Calculations on a zinc-for-silver substitution (next to 5 Ag and 7 Pt) in Pt$_{7}$Ag$_{5}$ [P2/m] (1/10 substitution) with DFT-r2SCAN yield a substitutional energy of -1.00 eV.
With DFT-HSE06, we obtain for an aluminum-for-gallium substitution (6-fold site) in Y$_{3}$Cu$_{2}$Ga$_{9}$ [C2/m] (1/18 substitution) (remark: doubtful: the cells may differ in a second way, such as a distortion that only some of them made, so their differences needn't come from the stated change) a substitutional energy of 0.00 eV.
Calculations on a gallium-for-manganese substitution in Ag$_{2}$MnI$_{4}$ [P$\bar{4}$2m] (1/4 substitution) with optPBE-vdW (remark: doubtful: it includes the strain energy of another functional's geometry) yield a substitutional energy of 0.66 eV.
Calculations on a gold-for-silver substitution in AgCuFe$_{2}$O$_{4}$ [P$\bar{6}$m2] (1/4 substitution) with DFT-r2SCAN yield a substitutional energy of 0.10 eV.
With DFT-r2SCAN, we obtain for a mercury-for-indium substitution (next to 4 As) in In$_{5}$NAs$_{4}$ [I$\bar{4}$] (1/20 substitution) a substitutional energy of 1.67 eV.
Calculations on Mn substituting for Rh in ScRhCu2 [P4/mmm] (1 in 8) with r2SCAN+rVV10 yield a substitutional energy of 2.02 eV.
With DFT-HSE06, we obtain for a palladium-for-copper substitution in YbCuSb [P6$_{3}$/mmc] (1/8 substitution) (remark: doubtful: it includes the strain energy of another functional's geometry) a substitutional energy of -0.83 eV.
Calculations on As substituting for Sb (site 1 of 3) in Sr2Ni3AuSb4 [C222] (1 in 12) with PET-OMat-S (machine-learned potential) yield a substitutional energy of -0.13 eV.
With r2SCAN+D3(BJ)-ATM, we obtain for a chlorine-for-selenium substitution (4-fold site) in Sr$_{2}$SnSe$_{4}$ [Ama2] (1/16 substitution) a substitutional energy of -0.52 eV.
With DFT-HSE06, we obtain for an aluminum-for-arsenic substitution (next to 6 Os and 3 Zr) in ZrOsAs [P31m] (1/9 substitution) a substitutional energy of -0.83 eV.
Calculations on Au substituting for Pt in PtGaGe [F-43m] (1 in 8) with BEEF-vdW (remark: doubtful) yield a substitutional energy of 1.13 eV.
With DFT-r2SCAN, we obtain for a phosphorus-for-selenium substitution (4-fold site) in PbCd$_{3}$Se$_{2}$Te$_{2}$ [Cm] (1/8 substitution) a substitutional energy of 1.76 eV.
Calculations on an indium-for-cadmium substitution in BeCdGe$_{2}$As$_{4}$ [I$\bar{4}$] (1/5 substitution) with DFT-HSE06 (remark: doubtful: it includes the strain energy of another functional's geometry) yield a substitutional energy of 0.53 eV.
Calculations on Ag substituting for Pd in Sc4RhPd2Ga [R-3m] (1 in 8) with DFT-PBEsol yield a substitutional energy of 1.13 eV.
With DFT-HSE06, we obtain for a selenium-for-carbon substitution (site 1 of 2) in TaNb$_{2}$CN$_{2}$ [P3m1] (1/8 substitution) a substitutional energy of 4.51 eV.
With DFT (LDA), we obtain for a magnesium-for-indium substitution (site 3 of 5) in In$_{5}$Al$_{2}$P$_{7}$ [P1] (1/10 substitution) (remark: doubtful: it includes the strain energy of another functional's geometry) a substitutional energy of 0.27 eV.